formula & symmetry & case & method & remark & result \\
\hline
a-Ga$_{2}$O$_{3}$ & - & O atom (bonded to 3 Ga; 3.92 Å from the defect) at an O vacancy holding one H (charge -1; as H on metal; the missing O was bonded to 3 Ga; nearest metals Ga at 1.4 Å, Ga at 1.5 Å, Ga at 2.6 Å, Ga at 2.8 Å and Ga at 3.4 Å) & r2SCAN & not checked against measurements; a learned potential made the glass; the structure isn't a minimum in HSE06; metals trap two of the electrons; without the cell's charged background, about 0.2 eV higher per unit of positive charge; with the core hole its sign may differ & O 1s XPS binding energy shift (initial-state approximation) referenced to the mean of all O sites in the defect-free film 0.01 eV; initial-state ΔBE(O 1s) vs. the same atom without the defect 0.01 eV \\
the reaction SiHCl3* → SiHCl2* + Cl* on Si-terminated Mo3Si(110) precovered with 8.9 Cl per nm² & - & 1.35 nm² cell & RPBE//rev-vdW-DF2 & the saddle has no imaginary mode on a rigid slab; the surface itself rearranges; the layer rearranges into a higher form than its reference, and a lower one may exist; DFT didn't follow the whole path; the saddle is mainly another motion than the bond's breaking; the reactant is unbound in this method, so this means little & transition-state energy relative to the adsorbed reactant 4.89 eV \\
monoclinic HfO2 & P21/c & interstitial Ag, charge +2, spin 1/2, about Ci symmetry, nucleus: O with 1 Ag at 2.07 Å and 3 Hf at 2.13 to 2.23 Å, 2.07 Å from the atom with the most spin, mean of 2 alike & HSE06 & - & p-projected spin magnetization within the atom's PAW sphere 0.135 electrons \\
Al vacancy in the near-interface region of Si$_{3}$N$_{4}$ on polar-face Al$_{0.25}$Ga$_{0.75}$N & - & site 5.8 Å inside Al$_{0.25}$Ga$_{0.75}$N from interface 1, where the metal face (0001) of Al$_{0.25}$Ga$_{0.75}$N meets Si$_{3}$N$_{4}$, with 4 N nearest neighbours & HSE06 & one site in one model; this method missed its lab check & defect level above the Al$_{0.25}$Ga$_{0.75}$N VBM for a change of charge from -1 to -2 with atoms frozen in the initial-state geometry 2.38 eV; E$_{rel}$ (q: -1 → -2, after the vertical transition) 0.73 eV; defect level above the Al$_{0.25}$Ga$_{0.75}$N VBM for a change of charge from -2 to -1 with atoms frozen in the initial-state geometry 1.07 eV; E$_{rel}$ (q: -2 → -1, after the vertical transition) 0.58 eV; mass-weighted structural difference between the equilibrium geometries in charge states -1 and -2 2.7 amu^½ Å \\
reaction Sc(Me-amd)Cp2* → Sc(Me-amd)(Cp)* + (Cp)* on Sc/Si-terminated ScSi(010) (axes c < a < b) & - & Me-amd: N,N'-dimethylacetamidinate & harmonic transition-state theory on rev-vdW-DF2 & this method missed its lab check on barriers; an adsorbate's ring lies on the surface, and has nearly left its metal & log10(k$_{1}$/s⁻¹), forward step, T = 200 °C 12.4; log10(k$_{1}$/s⁻¹), forward step, T = 300 °C 12.6; log10(k$_{1}$/s⁻¹), forward step, T = 400 °C 12.7 \\
V_O with added F near the a-HfO$_{2}$/a-InGaZnO$_{4}$ interface & - & z = 2.0 Å into amorphous InGaZnO$_{4}$, with z = 0 at interface 2 & HISS & one site in one model; a nearby site is lower; a lower state of another sort isn't counted; a lower structure may be missing; not checked against measurements & passivation reaction energy referenced to F$_{2}$ molecules, with the Fermi level at mid-gap of amorphous InGaZnO$_{4}$ (negative = exothermic) -2.64 eV; DFT reaction energy of HF passivation with 1/2 H$_{2}$ by-product, E$_{F}$ at mid-gap in amorphous InGaZnO$_{4}$ (negative values exothermic) 0.40 eV \\
α-quartz SiO$_{2}$ & P3$_{2}$21 & carbon–sodium defect pair (C$_{O}$–Na$_{i}$), charge 0, spin 1/2, about C1 symmetry, nucleus: Si with 3 O at 1.60 to 1.65 Å and 1 C at 1.85 Å, part of the defect, 1.85 Å from the atom with the most spin & DD-PBE0 on HSE06 geometries & - & ∫(ρ↑ − ρ↓) dV over the atom's Voronoi cell 0.014 electrons \\
amorphous In-Ga-Zn oxide (In:Ga:Zn = 2:1:3) & - & hydroxyl's H at interstitial H (charge -1; with two electrons trapped on metals) & HSE06 on r2SCAN geometries & such values missed their lab check, which had only other elements; a learned potential made the glass; most sites may ionize in a larger cell; some sites aren't minima in HSE06; most sites include a lasting rearrangement of the glass; most sites are probably less stable than at charge +1 & site-averaged ²H NMR quadrupolar coupling magnitude C_Q (29 sites) 0.217 MHz; magnitude of the ²H NQCC C_Q, lowest of 29 sites 0.089 MHz; highest absolute value of C_Q(²H) across 29 sites 0.307 MHz; 1σ spread in the magnitude of C_Q(²H) across 29 sites 0.060 MHz; site-averaged ²H NMR quadrupolar coupling magnitude C_Q (5 sites whose oxygen is bonded to 2 indium and 1 zinc neighbours) 0.200 MHz; site-averaged ²H NMR quadrupolar coupling magnitude C_Q (6 sites whose oxygen is bonded to 1 indium and 2 zinc neighbours) 0.254 MHz \\
amorphous Ga-Zn oxide (Ga:Zn = 1:1) & - & Ga atom (bonded to 4 O; 3.37 Å from the defect) at interstitial H (charge +1; as a hydroxyl; nearest metals Ga at 2.3 Å, Ga at 2.3 Å, Zn at 2.4 Å, Ga at 2.7 Å and Zn at 3.0 Å) & r2SCAN & such values missed their lab check; a learned potential made the glass; includes a lasting rearrangement of the glass & ⁷¹Ga NMR quadrupolar coupling parameter C_Q 18.4 MHz; electric field gradient asymmetry parameter 0.35 \\
reaction CuH* + H* → Cu* + H2* on Al/Cu-terminated η2-CuAl(001) (axes b < c < a) & - & - & r2SCAN+rVV10//rev-vdW-DF2 & this method puts whole depositions too far uphill & ΔE$_{rxn}$ (species adsorbed separately) 1.08 eV \\
oxygen vacancy in amorphous In–Ga–O (In:Ga = 1:2) & - & 180-atom cell, configuration 4 & HSE06 + transition-state theory with r2SCAN prefactors & a learned potential made the glass; not checked against measurements; corrected for the glass's own relaxation & log10 of the defect diffusion coefficient in cm²/s for charge state +2 at 100 °C -20.2; log10 of the defect diffusion coefficient in cm²/s for charge state +2 at 200 °C -16.0; log10 of the defect diffusion coefficient in cm²/s for charge state +2 at 300 °C -13.4; log10 of the defect diffusion coefficient in cm²/s for charge state +2 at 400 °C -11.5 \\
Mo(110) (clean surface) & - & surface Mo atom (bonded to H and 10 Mo; level with the adsorbate-free surface's top heavy atom; one of 4 alike) beside reacted SiH3(NMe2) (split into C2H6NSi (on Mo) and 3 × H (on Mo)), coverage 0.89 × 10¹⁴ cm⁻² & r2SCAN+rVV10 & other products may be lower & r(Mo-H) 1.98 angstrom; minimum bond distance r$_{min}$(Mo–Mo) 2.66 angstrom; largest bond length d(Mo–Mo) 3.16 angstrom \\
first transition state in the aqueous cleavage of the Si-Si bond of SiH(SiH3)F-SiH3 (a cluster model of silicon) by water (helped by NH3) & - & 3 further explicit waters, etchant at 1 mol/L, associative path; at this point: Si-O forms and H transfer & ωB97M-V/SMD//B3LYP-D4 & - & WBI of the Si–Si bond to the leaving group 0.96; intrinsic atomic orbital (IAO) charge on the Si center 0.74 e; net atomic charge of the leaving Si from IAO population analysis 0.34 e; Si-O WBO (bond being formed) 0.38 \\
clean Ge(100)-p(2×2) with buckled dimers & - & Zr atom (in C9H17N2Zr; bonded to 2 N and 5 C, and to Ge of the surface) of the adsorbed product of the step ZrCp(NMe2)3 → Zr(C5H5)(NMe2)2* + NMe2*, coverage 0.78 × 10¹⁴ cm⁻² & r2SCAN on r2SCAN+rVV10 geometries & the product may have lower forms; less sure, as electrons probably drifted into a level that the hole pulls down & atoms-in-molecules (AIM) charge on Zr with the core vacancy present and its charge counted 1.75 e; change in adsorbate Bader electron population from the ground state to the core-hole state (overestimates electron transfer) 0.65 \\
H/Si(111) & - & band of the Ge-H stretch of GeH bonded to three Si (2 modes per cell) at the reacting site before the step H* + H* → H2(g) (at two neighbouring top atoms (Ge-H and Ge-H)), lateral cell size 1.2 nm² & rev-vdW-DF2 & - & intensity-weighted centroid of the harmonic frequencies 1974 1/cm \\
gaseous AlMe(nPr) & - & name: methyl(propyl)aluminium & binary-encounter-Bethe (BEB) theory on G0W0 levels//ωB97X-D3(BJ) & not checked against measurements & E(σ$_{max}$) for electron-impact ionization 65 eV \\
sapphire (Al$_{2}$O$_{3}$) & - & gallium–zinc defect pair (Ga$_{Al}$–Zn$_{Al}$), charge 0, spin 1/2, about C1 symmetry, nucleus: Al with 6 O at 1.83 to 1.98 Å, 1.88 Å from the atom with the most spin & HSE06 & HSE06, which gave the structure, may spread the hole too far & aluminum-27 nuclear quadrupole coupling eQV_zz/h -2.39 MHz; asymmetry parameter η 0.32; ∫(ρ↑ − ρ↓) dV over the atom's Voronoi cell -0.006 electrons; s contribution to the site's PAW-sphere spin magnetisation -0.002 electrons; p-projected spin magnetization within the atom's PAW sphere -0.004 electrons; N$_{d}$↑ − N$_{d}$↓ in the atom's PAW sphere -0.001 electrons \\
wurtzite GaN & P63mc & As on N's site next to Sc on Ga's site, charge +2, spin 1, about Cs symmetry, nucleus: Ga with 4 N at 1.95 to 1.96 Å, 3.51 Å from the atom with the most spin & PBEsol on HSE06 geometries & - & C$_{Q}$(⁶⁹Ga) -2.25 MHz; ∫(ρ↑ − ρ↓) dV over the atom's Voronoi cell 0.001 electrons \\
oxygen vacancy in amorphous In–Sb–O (In:Sb = 5:1) & - & mean across sites & HISS & a learned potential made the glass; not checked against measurements & E$_{m}$,min for one vacancy hop, q = +2 0.62 eV \\
Ge- and Ce-codoped o-Hf$_{0.5}$Zr$_{0.5}$O$_{2}$ (Pca2₁), Ge at 6.25% and Ce at 6.25% of the cation sublattice & - & zero stress, one Hf$_{14}$Zr$_{14}$Ge$_{2}$Ce$_{2}$O$_{64}$ special quasirandom structure (SQS) & r2SCAN+rVV10 & - & Bader charge of Ge (average) 2.50 e; Bader charge of Hf (average) 2.73 e; Bader charge of Zr (average) 2.69 e; Bader charge of Ce (average) 2.42 e; Bader charge of O (average) -1.34 e \\
hafnon (HfSiO$_{4}$) & - & copper atom occupying a hafnium lattice site (Cu$_{Hf}$), total magnetic moment 3 μB for q = 0 and 2 μB for q = -1 & r2SCAN & the same atoms are lower as another defect; the spin is unsure; such energies were too low in their lab check & vertical emission energy for radiative electron capture at charge state 0 4.96 eV; E$_{opt}$ (vertical), hole photoionization to the valence band from charge 0 1.03 eV \\
an O vacancy near the interface of HfO2 on GaAs(110) & - & 0.8 Å into the amorphous HfO2 from interface 1, the upper (110) face of GaAs against HfO2, at a site bonded to 1 Ga + 2 Hf, Fermi level at the VBM of GaAs, against O2 molecules & HISS & one site in one model; not checked against measurements & E$_{form}$(q = +1) 5.50 eV; E$_{form}$(q = 0) 5.38 eV \\
PdCu$_{3}$ & Pm$\bar{3}$m & (100) cleavage, L12, cleavage-plane spacing 1.84 Å, Cu-terminated on one side and Cu+Pd-terminated on the other & r2SCAN & - & dangling-bond density of the as-cut surface 59.4 per nm²; longitudinal stiffness coefficient C$_{nnnn}$ along the plane normal n 208 GPa \\
monoclinic ZrO2 & P21/c & Sn on Zr's site, net spin 1 μB at charge -1 and 0 μB at charge -2 & HISS & one charge is never the lowest (negative U); such barriers missed their lab check, and real ones can be far lower & electron capture barrier from Marcus theory (initial charge state -1) 0.00 eV \\
gas-phase dissociative ionization e⁻ + CrO2(OH)(OiPr) → CrO(OH)(OiPr)⁺ + O + 2 e⁻ & - & - & ωB97M-V//ωB97X-D3(BJ) & not checked against measurements; the double hybrid and the other functionals disagree & thermochemical reaction threshold ΔE(0 K) 12.70 eV \\
gaseous In(allyl)2 & - & name: bis(allyl)indium & binary-encounter-Bethe (BEB) theory on G0W0 levels//ωB97X-D3(BJ) & not checked against measurements & total EI cross section (8 eV) 0.260 Å²; total EI cross section (10 eV) 1.16 Å²; total EI cross section (12 eV) 2.35 Å²; total EI cross section (15 eV) 4.87 Å²; total EI cross section (20 eV) 9.49 Å²; total EI cross section (30 eV) 16.0 Å² \\
Cu(100) (clean surface) & - & C atom (bonded to H and 2 C, and to Cu of the surface; one of 5 alike) of intact adsorbed aniline, coverage 0.99 × 10¹⁴ cm⁻² & r2SCAN ΔSCF on r2SCAN+rVV10 geometries & its lab check passed, but had no case like this & C 1s BE (vs. E$_{F}$, one-point calibration to experiment) 284.75 eV \\
Ti$_{5}$Si$_{3}$ & P6$_{3}$/mcm & chromium atom occupying a titanium lattice site (Cr$_{Ti}$), most favorable crystallographically distinct site, rich conditions limited only by the pure elements or spontaneous vacancies, no other intermetallics or compounds included & optB86b-vdW on r2SCAN geometries & not checked against measurements & solution energy of Cr under Ti-rich conditions, relative to bulk Cr 0.49 eV; solution energy of Cr under Si-rich conditions, relative to bulk Cr -0.75 eV \\
CH$_{3}$ loss from SiH(CH$_{3}$)$_{3}$* to give SiH(CH$_{3}$)$_{2}$* and CH$_{3}$* on Ru(0001) with a pre-existing adlayer of 5.9 CH$_{3}$ per nm² & - & simulation cell of 1.02 nm² in the surface plane & optB88-vdW//rev-vdW-DF2 & the same calculation in rev-vdW-DF2 missed its lab check on clean surfaces' barriers; an adsorbed state may be short-lived; only an estimate, as no saddle converged & transition-state energy relative to the adsorbed reactant 0.72 eV \\
zincblende GaP & - & zirconium atom occupying a gallium lattice site (Zr$_{Ga}$), most favourable atomic arrangement for each defect charge & HSE06 & not checked against measurements & relaxation volume in charge state +1 with the Fermi level at the valence band maximum 13.7 Å³; relaxation volume for q = +1, E$_{F}$ at the CBM 10.5 Å³; sensitivity of the defect formation energy to biaxial tensile strain in the (001) plane, charge state +1, electron chemical potential at the VBM -86 meV/%; dE^f/dε under [110] uniaxial tension, charge state +1, E$_{F}$ = E$_{V}$ -42 meV/% \\
splitting of surface-bound SiH$_{2}$Cl$_{2}$ into surface-bound SiH$_{2}$Cl and one chlorine adatom on the Si termination of C54-TiSi$_{2}$(111) precovered with CH$_{3}$CH(CH$_{3}$)O at an areal density of 4.4 nm⁻² & - & simulation cell of 1.36 nm² in the surface plane & rev-vdW-DF2 & not checked against measurements; the surface itself rearranges; the layer rearranges into a lower form than its reference; an adsorbed state may be short-lived; the layer rearranges into a higher form than its reference, and a lower one may exist; the layer has a lower arrangement that the search missed; the search may have missed a lower arrangement of the layer & ΔE$_{rxn}$ (species adsorbed separately) 0.53 eV \\
4H-SiC & - & beryllium–magnesium defect pair (Be$_{Si}$–Mg$_{Si}$), hh configuration (hexagonal Si site + hexagonal Si site), total magnetic moment 1 μB for q = -1 and 0 μB for q = -2, metastable configuration for q = -2 & r2SCAN & the spin is unsure; such energies were too low in their lab check & vertical emission energy for radiative electron capture at charge state -1 1.47 eV; vertical absorption energy for exciting an electron from the defect at charge -2 to the conduction band 1.97 eV; vertical emission energy for recombination of a valence band hole with the defect in charge state -2 0.64 eV; E$_{opt}$ (vertical), hole photoionization to the valence band from charge -1 1.14 eV \\